First-principles data

AlH3Cl adsorbed on Al/Sc-terminated Al3Sc(111) | optB88-vdW//rev-vdW-DF2 (remark: the same calculation in rev-vdW-DF2 missed its lab check; some starts fell apart, so it may be short-lived) | formation energy relative to Al(s), HCl(g) and H2(g) -2.12 eV
CH3CCHCCH3 adsorbed on Al/Rh-terminated RhAl(110) | RPBE//rev-vdW-DF2 (remark: the same calculation in rev-vdW-DF2 missed its lab check) | formation energy ΔEf with respect to gaseous CH4 and H2 6.26 eV
P2 adsorbed on the Al-terminated RuAl(100) surface | r²SCAN+rVV10//rev-vdW-DF2 (remark: the same calculation in rev-vdW-DF2 missed its lab check) | formation energy ΔEf with respect to gaseous PH3 and H2 -1.31 eV
SiF3 adsorbate on PtSi(011) with Si termination, indexed with axes b < a < c | r²SCAN+rVV10//rev-vdW-DF2 (remark: the same calculation in rev-vdW-DF2 missed its lab check) | ΔEf (vs. HF(g), SiH4(g), H2(g)) -5.07 eV